Computed values

compound; space group; method; result; measured
La4Th; R-3m; r2SCAN+rVV10; "crystal density 7.48 g/cm³; decomposition energy (negative if stable) 10 meV per atom; cohesive energy 4.64 eV/atom; density of states at the Fermi level 1.26 per eV per atom"; -
As₂GeK₂; Ibam; r2SCAN+rVV10; "crystal density 3.31 g/cm³; decomposition energy (negative if stable) -34 meV per atom; cohesive energy 2.92 eV/atom"; -
MgPt2ZnH; P4/mmm; DFT (PBE); "crystal density 12.21 g/cm³; decomposition energy (negative if stable) 50 meV per atom; cohesive energy 3.71 eV/atom; density of states at the Fermi level 0.31 per eV per atom"; -
intermetallic Ti₂MoIr; Fm3̄m; DFT (r2SCAN); "crystal density 10.59 g/cm³; decomposition energy (negative if stable) -31 meV per atom; cohesive energy 6.21 eV/atom; density of states at the Fermi level 0.94 per eV per atom"; -
MgAlGe (magnesium aluminum germanide); P4/nmm; DFT (r2SCAN); "crystal density 3.66 g/cm³; cohesive energy 3.06 eV/atom; density of states at the Fermi level 0.205 per eV per atom"; -
ThIn; Pnma; DFT (r2SCAN); "crystal density 9.48 g/cm³; cohesive energy 4.56 eV/atom; density of states at the Fermi level 0.989 per eV per atom"; -
Be₂AlB₂ (beryllium aluminum boride); I4/mmm; DFT (r2SCAN); "crystal density 2.70 g/cm³; decomposition energy (negative if stable) 74 meV per atom; cohesive energy 4.73 eV/atom; density of states at the Fermi level 0.13 per eV per atom"; -
Cl₃InTe₂Zn₂; C2; DFT (r2SCAN); "crystal density 4.04 g/cm³; decomposition energy (negative if stable) 38 meV per atom; cohesive energy 2.68 eV/atom"; -
PPd₂SiSr₂; P6̄m2; DFT (r2SCAN); "crystal density 5.41 g/cm³; density of states at the Fermi level 0.64 per eV per atom"; -
intermetallic Os₂Rh; P6₃/mmc; DFT (r2SCAN); "crystal density 19.20 g/cm³; decomposition energy (negative if stable) 19 meV per atom; cohesive energy 7.21 eV/atom; density of states at the Fermi level 0.84 per eV per atom"; -
intermetallic MgCdIn; Imm2; DFT (r2SCAN); "crystal density 6.14 g/cm³; cohesive energy 1.79 eV/atom; density of states at the Fermi level 0.34 per eV per atom"; -
intermetallic Cs₄PtAu₃; P2/m; r2SCAN+rVV10; "crystal density 7.29 g/cm³; decomposition energy (negative if stable) 22 meV per atom; cohesive energy 2.85 eV/atom; density of states at the Fermi level 0.42 per eV per atom"; -
IrP (iridium phosphide); Pnma; DFT (r2SCAN); "crystal density 12.87 g/cm³; cohesive energy 5.70 eV/atom; density of states at the Fermi level 0.326 per eV per atom"; -
Na₃TaO₄ (sodium tantalum oxide); C2/m; DFT (r2SCAN); "crystal density 4.54 g/cm³; cohesive energy 5.30 eV/atom"; -
LiZnIn; P63/mmc; DFT (r2SCAN); "crystal density 5.55 g/cm³; decomposition energy (negative if stable) 61 meV per atom; cohesive energy 2.03 eV/atom; density of states at the Fermi level 0.25 per eV per atom"; -
Tc₆IrSi (technetium iridium silicide); P6̄m2; DFT (r2SCAN); "crystal density 12.04 g/cm³; decomposition energy (negative if stable) 84 meV per atom; cohesive energy 6.37 eV/atom; density of states at the Fermi level 0.74 per eV per atom"; -
Ba₂RuH₆ (barium ruthenium hydride); Fm3̄m; r2SCAN+rVV10; "crystal density 4.98 g/cm³; decomposition energy (negative if stable) -185 meV per atom; cohesive energy 3.47 eV/atom"; -
HgMoO₄ (mercury molybdenum oxide); Pmn2₁; r2SCAN+D4; crystal density 6.47 g/cm³; -
Li2PtSn; P42/mmc; DFT (r2SCAN); "crystal density 8.58 g/cm³; cohesive energy 3.68 eV/atom; density of states at the Fermi level 0.238 per eV per atom"; -
N₂Pb₃S₂Zr₂; P3m1; r2SCAN+rVV10; "crystal density 7.73 g/cm³; cohesive energy 5.20 eV/atom; density of states at the Fermi level 0.203 per eV per atom"; -
LiCoF₄ (lithium cobalt fluoride); P2₁/c; r2SCAN+U; "crystal density 3.69 g/cm³; decomposition energy (negative if stable) -21 meV per atom"; -
La3Ir2HgC2; Pmmm; r2SCAN+rVV10; "crystal density 9.93 g/cm³; decomposition energy (negative if stable) -31 meV per atom; cohesive energy 6.12 eV/atom; density of states at the Fermi level 0.39 per eV per atom"; -
CdGaSbSe; R3m; r2SCAN+rVV10; "crystal density 5.59 g/cm³; decomposition energy (negative if stable) 13 meV per atom; cohesive energy 2.92 eV/atom"; -
intermetallic Mg₂AuAl₃; P6₃/mmc; DFT (r2SCAN); "crystal density 5.11 g/cm³; decomposition energy (negative if stable) 10 meV per atom; density of states at the Fermi level 0.25 per eV per atom"; -
Tl₄PbTe₃ (thallium lead telluride); I4/mcm; r2SCAN+rVV10; "crystal density 9.00 g/cm³; decomposition energy (negative if stable) -15 meV per atom; cohesive energy 2.88 eV/atom"; density 9.07 g/cm³ (tetragonal, experimental density)
UB₆ (uranium boride); Pm3̄m; DFT (r2SCAN); "crystal density 7.35 g/cm³; decomposition energy (negative if stable) 40 meV per atom; cohesive energy 6.48 eV/atom; density of states at the Fermi level 0.60 per eV per atom"; -
Hf₃SbTe₃; P6₃/m; DFT (PBEsol); "crystal density 8.62 g/cm³; density of states at the Fermi level 0.54 per eV per atom"; -
Li4Zn5Si3; P3m1; r2SCAN+rVV10; "crystal density 4.10 g/cm³; cohesive energy 2.60 eV/atom; density of states at the Fermi level 0.112 per eV per atom"; -
CsPb₂Ta₃O₁₀ (cesium lead tantalum oxide); P4/mmm; DFT (r2SCAN); "crystal density 8.57 g/cm³; decomposition energy (negative if stable) 14 meV per atom; cohesive energy 6.28 eV/atom"; -
LiZnNb3O9; P3c1; DFT (r2SCAN); "crystal density 5.08 g/cm³; cohesive energy 6.08 eV/atom"; -
HfSSe₂; P2₁/m; r2SCAN+D4; "crystal density 6.78 g/cm³; decomposition energy (negative if stable) -3 meV per atom"; -
MoBe₃B₂ (molybdenum beryllium boride); P6/mmm; DFT (PBEsol); "crystal density 5.01 g/cm³; density of states at the Fermi level 0.33 per eV per atom"; -